gaseous SiCl2(thf), name: dichloro(tetrahydrofuran)silicon by G0W0@ωB97X-D3(BJ)//ωB97X-D3(BJ) (remark: not checked against measurements) => binding energy of the occupied level numbered 17 from the HOMO, degenerate sets counted once 20.9 eV, binding energy of the occupied level numbered 18 from the HOMO, degenerate sets counted once 21.0 eV, binding energy of the occupied level numbered 19 from the HOMO, degenerate sets counted once 24.2 eV, binding energy of the occupied level numbered 20 from the HOMO, degenerate sets counted once 24.6 eV, binding energy of the occupied level numbered 21 from the HOMO, degenerate sets counted once 24.6 eV, binding energy of the occupied level numbered 22 from the HOMO, degenerate sets counted once 26.2 eV